First-principles data

r²SCAN run on AlAs [F-43m], in compression along [100], other stresses relaxed finished: distance between the Al-As neighbours that the load stretches most (at 22% compressive strain) = 2.444 Å, distance between the Al-As neighbours that the load stretches most (at 24% compressive strain) = 2.447 Å, distance between the Al-As neighbours that the load stretches most (at 26% compressive strain) = 2.450 Å, distance between the Al-As neighbours that the load stretches most (at 28% compressive strain) = 2.454 Å, distance between the Al-As neighbours that the load stretches most (at 30% compressive strain) = 2.458 Å